First-principles data

formula  space group  case  method  remark  result
substitutional Ge at the Ti site 1.3 Å below the Al-terminated γ-TiAl(110) surface  -  indices of the four-atom cell  r2SCAN+rVV10 on rescaled rev-vdW-DF2 geometries  the same calculation in rev-vdW-DF2 missed its lab check on pure metals; the slab may have a lower magnetic state  formation energy of substitutional Ge on the Ti site (referenced to the elemental solids) -0.11 eV; energy change on moving the impurity to this site from an equivalent site 4.2 Å below the surface -0.29 eV
polar orthorhombic Hf<sub>0.5</sub>Zr<sub>0.5</sub>O<sub>2</sub> (space group 29) with cation-site Al at 6.25% and compensating O vacancies on 1.56% of the O sublattice  -  (001) film at 0% biaxial strain, one quasi-random Hf15Zr15Al2O63 cell, single domain, axis 1 the long one and 3 along the polarization as counted from fluorite  r2SCAN  not checked against measurements  C<sub>44</sub> 72 GPa; C<sub>55</sub> 56 GPa; C<sub>66</sub> 96 GPa
P21/c monoclinic phase of Hf<sub>0.5</sub>Zr<sub>0.5</sub>O<sub>2</sub> with Y dopants at 6.25% of cation sites and charge-neutralizing O vacancies at 1.56% of sites  -  clamped to the polar phase's (111) plane at +2% biaxial strain, in its own lowest orientation, one quasi-random Hf15Zr15Y2O63 cell  r2SCAN+rVV10  -  density (ρ) 7.996 g/cm³; effective polar phonon frequency 338 cm^-1
metal–ferroelectric–metal stack (P4mm KNbO<sub>3</sub> (001) film, TiC (001) electrodes, short-circuited)  -  16 cation planes thick, ending in NbO2 below and KO above, rock-salt TiC strained to fit the film, abrupt single-domain model, polarized away from the top interface  RPBE on r2SCAN+rVV10 geometries  the same calculation in HSE06 missed its lab check; the electrode is strained by up to 8.1%; sensitive to the k-mesh; carriers spilled into the film in r2SCAN+rVV10, so barriers and fields reflect a pinned band edge, not the interface  conduction-band offset from the electrode Fermi level (P away from the interface) 0.12 eV; Schottky barrier for electrons Φ<sub>Bn</sub> (P toward the contact) -0.47 eV; p-type SBH (polarization away from the interface) 1.51 eV; depth of the valence-band maximum below the electrode Fermi level (P toward the interface) 2.10 eV
NO adlayer on the N/Ti-terminated TiN(100) surface  -  1.07 nm² cell  optB88-vdW//rev-vdW-DF2  not checked against measurements; a forced packing, past saturation  adsorption energy per adsorbate averaged over the adlayer, 17.7 per square nanometre, negative if bound -1.19 eV
PtAl  P213  interstitial N  PBEsol + defect scattering theory  not checked against measurements; only the initial slope, as a whole at.% may add far less; may not be converged with the cell's size  dilute-limit defect resistivity per at.% 140 μΩ cm per at.%
crystalline Cu  Fm-3m  etch reaction Cu(s) + Htfac(g) → Cu(tfac)(g) + 0.5 H2(g) (tfac = trifluoroacetylacetonate)  RPBE//r2SCAN+rVV10  only r2SCAN+rVV10 has a lab check's verdict  energy of the overall reaction per atom removed 1.88 eV
AlCl3 adsorbed on dried amorphous SiO2, with strained, exposed Si and 1.4 free OH per nm²  -  coverage 0.69 per nm², intact  RPBE-D3//r2SCAN+rVV10  the same calculation in r2SCAN+rVV10 missed its lab check; one small patch, and a learned potential made the glass; counts from the monomer, though the vapour can be largely dimers; the surface is metastable, as it has a lower form; at best metastable, as a reacted form is lower in r2SCAN+rVV10  adsorption energy E<sub>ads</sub> (negative = exothermic) -1.27 eV
gas-phase reaction W(vtms)(CO)5 → W(CO)5 + SiMe3(vinyl)  -  vtms: vinyltrimethylsilane  a collision-limit estimate on PBE0-D3(BJ)  not checked against measurements  common logarithm of an upper bound on the high-pressure-limit rate constant in s⁻¹ at 200 °C 3.5; common logarithm of an upper bound on the high-pressure-limit rate constant in s⁻¹ at 300 °C 6.4; common logarithm of an upper bound on the high-pressure-limit rate constant in s⁻¹ at 400 °C 8.3
Si(100)-(2×1):H with one H bonded to each Si of every dimer  -  band of the bend of CH bonded to two C and Ru (mixed with the skeletal bend at CH bonded to two C and Ru; the 6th highest in wavenumber of 6 such; 5 modes per cell) at the reacting site after the step Si-H* + RuCp2 → Si-Ru(C5H5)* + CpH, 1.2 nm² cell  r2SCAN+rVV10  the product may have lower forms  intensity-weighted mean harmonic frequency 830 cm^-1; harmonic frequency of the deuterated isotopologue (D replacing H) 656 cm^-1
clean ruthenium (0001) surface  -  reaction HfCpCl3 → C5H4Cl3Hf* + H* (by C-H scission; HfCpCl3 = trichloro(cyclopentadienyl)hafnium) at a full inhibitor layer of bis(dimethylamino)dimethylsilane (bound by SiMe2(NMe2)2 → SiC6H17N2* + ½ H2; 1.9 per nm²), 1.57 nm² cell  rev-vdW-DF2//r2SCAN+rVV10  not checked against measurements; the inhibitors move aside, over an unknown barrier  transition-state energy relative to the separated reactants 0.83 eV; transition-state energy relative to the adsorbed state 1.35 eV; shift of the transition-state energy by the inhibitor, inhibited less uninhibited surface, each at its best site 2.81 eV; ΔE<sub>rxn</sub> (separated reactants → adsorbed products) -0.53 eV
a-InGaZnO (In:Ga:Zn = 1:3:6)  -  O atom (bonded to 4 Zn; 2.99 Å from the defect) at interstitial H (charge -1; as H on metal; nearest metals Zn at 1.7 Å, Zn at 1.7 Å, Ga at 2.6 Å, Zn at 2.7 Å and Ga at 3.0 Å)  HSE06 on r2SCAN geometries  such values missed their lab check; a learned potential made the glass; usually not the lowest form at this charge; the sign means little, as η is near 1  oxygen-17 quadrupolar coupling C_Q 2.54 MHz
Mg dopant at the coincidence-site-lattice interface between Cu(111) and two stacked graphene sheets  -  one solute atom per 0.66 nm², matched at 12:13 surface cells, rotated by 16.1°, graphene strained by -1.5% and -1.5%  r2SCAN+rVV10  not checked against measurements; an idealized interface, with no sites tried inside the graphene  E<sub>seg</sub>,FS (solute, bulk Cu substitutional site to Cu fracture surface, negative if bound) -0.69 eV
am-InGaZnO<sub>4</sub>  -  O atom (bonded to 2 In and 1 Ga; 3.76 Å from the defect) at an O vacancy (charge +2; the missing O was bonded to 2 In and 2 Zn; nearest metals Zn at 2.2 Å, In at 2.4 Å, In at 2.4 Å, Ga at 3.0 Å and Zn at 3.5 Å)  LAK on r2SCAN geometries  such values missed their lab check; a learned potential made the glass; includes a lasting rearrangement of the glass  oxygen-17 quadrupolar coupling C_Q 4.37 MHz
L12 NbZn<sub>3</sub>  Pm-3m  (001) top surface, current in that plane and perpendicular to [100], single crystal with fully diffuse surfaces  r2SCAN + a Boltzmann size-effect model  not checked against measurements; its bulk resistivity comes from a calculation that missed its lab check  resistivity at 295 K for a film thickness of 5 nm 23.4 μΩ·cm; resistivity at 295 K for a film thickness of 10 nm 18.3 μΩ·cm; resistivity at 295 K for a film thickness of 20 nm 15.1 μΩ·cm
HfSiO<sub>4</sub> in non-crystalline form  -  reaction Hf-O + H2O → Hf-OH + H-O of one molecule with one Hf-O bond, mean over 3 typical bonds  rev-vdW-DF2 on r2SCAN+rVV10 geometries  the same calculation in r2SCAN+rVV10 missed its lab check on reaction energies; a learned potential made the glass; the search is unsure in glasses with a metal; many such bonds gave no path; at some sites the attacked bond doesn't fully break  energy of reaction from the separated gas molecule and glass, negative when energetically favored 0.00 eV